DFT results

Q: What does SCAN give for intermetallic Ti2Ru5OsAl4 (P-3m1)?
A: The net magnetic moment μ is 0.00 μB/atom.

Q: What does r2SCAN+rVV10 give for the mercury zinc beryllium sulfide HgZn2Be2S5 (P2_1)?
A: The net magnetic moment μ is 0.00 μB/atom.

Q: What does DFT-PBEsol give for Z-phase CrNbN?
A: The net magnetic moment μ is 0.00 μB/atom.

Task: estimate the DFT-r2SCAN result for the rubidium lithium oxide Rb3LiO2 (C2/m).
Answer: net magnetic moment μ 0.00 μB/atom

Task: estimate the r2SCAN+U result for the gallium chromium oxide GaCrO3 (C2/c).
Answer: net magnetic moment μ 0.00 μB/atom

Task: estimate the DFT-r2SCAN result for Pm29CdN29S (C2/m) (remark: 4f moments left out).
Answer: net magnetic moment μ 0.00 μB/atom

Q: What does r2SCAN+rVV10 give for AgS (P63/mmc)?
A: The net magnetic moment μ is 0.00 μB/atom.

Q: What does r2SCAN+U give for CaNdNiTaO6 (P2_1) (remark: 4f moments left out)?
A: The net magnetic moment μ is 0.00 μB/atom.

Q: What does DFT-r2SCAN give for the molybdenum chromium carbide MoCr2C2 (Cmcm)?
A: The net magnetic moment μ is 0.00 μB/atom.

Task: estimate the r2SCAN+rVV10 result for the erbium rhodium arsenide Er2RhAs2 (P6_3/mmc) (remark: 4f moments left out).
Answer: net magnetic moment μ 0.00 μB/atom

Task: estimate the r2SCAN+rVV10 result for the tin sulfide Sn3S4 (P2_1).
Answer: net magnetic moment μ 0.00 μB/atom

Q: What does r2SCAN+rVV10 give for YScSe3 (Fddd)?
A: The net magnetic moment μ is 0.00 μB/atom.